DFT results

outward F diffusion at the (0001) surface of ferromagnetic Co, 2.1 F atoms/nm², from the lowest-energy site at a depth of 2.15–4.3 Å to the lowest-energy site within 2.15 Å below the surface by rev-vdW-DF2 (remark: not checked against measurements; a lower route may have been missed) => attempt frequency ν_0 (T = 300 °C) 6.1e+12 s⁻¹